First-principles data

Task: estimate the DFT (r2SCAN) result for S substituting for Br in a sheet of Sr2SeBr2 (1 in 14) (remark: doubtful).
Answer: E_vac − E_CBM 6.08 eV

Task: estimate the HISS+SOC result for a (11-20)-oriented Ga2In2PSb3 surface (P3m1) (6.5 Å film).
Answer: E_vac − E_CBM 4.24 eV